Calculated properties

1. NiPtSn4 (space group No. 123): DFT-r2SCAN formation energy -0.27 eV per atom
2. Pb15Se16Tl (space group No. 229): r²SCAN+rVV10 formation energy -0.64 eV per atom
3. LaN2Zr (space group No. 166): DFT-r2SCAN formation energy -1.76 eV per atom
4. GdSbTe3 (space group No. 160): r²SCAN+rVV10 formation energy -0.85 eV per atom
5. NaCaAsO4 (space group Pnma): DFT-r2SCAN formation energy -2.30 eV per atom
6. LiScGeO4 (space group Pnma): r²SCAN+rVV10 formation energy -2.74 eV per atom
7. MnO11P4 (space group No. 14): r²SCAN+U formation energy -2.35 eV per atom
8. O10Sn3Ti2 (space group No. 136): DFT-r2SCAN formation energy -2.42 eV per atom
9. AlAsSZn (space group No. 160): DFT-r2SCAN formation energy -0.61 eV per atom
10. Al4LaMg8 (space group No. 139): DFT-r2SCAN formation energy -0.12 eV per atom
11. Ba7Nb4MoO20 (space group P3m1): DFT-HSE06 formation energy -2.92 eV per atom
12. AgCu2PTe4 (space group No. 121): r²SCAN+rVV10 formation energy -0.01 eV per atom
13. Ca2TaMoO6 (space group P21/c): r²SCAN+U formation energy -3.10 eV per atom
14. La4O18Si5W (space group No. 6): DFT-r2SCAN formation energy -3.16 eV per atom
15. AlB2-type zirconium diboride: DFT-r2SCAN formation energy -1.07 eV per atom [lab value: formation enthalpy -322.59 kJ/mol (298 K)]
16. NiSc3Si3 (space group No. 62): DFT-r2SCAN formation energy -0.87 eV per atom
17. Cs3I7In2 (space group No. 12): r²SCANh formation energy -1.22 eV per atom
18. chalcopyrite As2MgSn (space group No. 122): HSEsol formation energy -0.38 eV per atom
19. double perovskite bismuth nickel manganese oxide (space group No. 14): DFT-r2SCAN formation energy -1.49 eV per atom
20. 1T''-vanadium ditelluride: r²SCAN+rVV10 formation energy -0.45 eV per atom
21. Ir6LaO36Y17 (space group No. 1): r²SCANh formation energy -3.07 eV per atom
22. Hf4BN2 (space group R-3m): DFT-r2SCAN formation energy -1.37 eV per atom
23. As16S17 (space group No. 3): DFT-HSE06 formation energy -0.15 eV per atom
24. AlB2Sc2 (space group No. 65): DFT-r2SCAN formation energy -0.69 eV per atom
25. As7In24Te24W (space group No. 8): r²SCAN+rVV10 formation energy -0.31 eV per atom
26. Cu2GeSSe2 (space group No. 44): DFT-HSE06 formation energy -0.35 eV per atom
27. ordered ZnTe0.8S0.2 (space group No. 44): r²SCANh formation energy -0.67 eV per atom
28. rhombohedral bismuth ferrite: r²SCAN+U+rVV10 formation energy -1.55 eV per atom
29. HgSSeZn (space group No. 160): DFT-HSE06 formation energy -0.58 eV per atom
30. Mg16O48Sn15Zr (space group No. 146): r²SCANh formation energy -2.37 eV per atom
31. AcAl2Ir2 (space group No. 129): DFT-r2SCAN formation energy -0.92 eV per atom
32. praseodymium orthotantalate (space group No. 14): DFT-r2SCAN formation energy -3.46 eV per atom